According to r²SCAN, orthorhombic LaSb2O (space group Pmn21) has an average interband ε2 from 800 to 2500 nm of 40.7, a mean absorption cross section per unit volume of a small sphere in water at wavelengths from 700 to 1350 nm of 2.1 μm² per μm³ and a mean absorption cross section per unit volume of a small sphere in water at wavelengths from 400 to 700 nm of 15.2 μm² per μm³.